Simulation summary

NaAgGa2O4 [I-4] was studied in DFT (r2SCAN), where its shear modulus equals 30 GPa and its Young's modulus equals 81 GPa.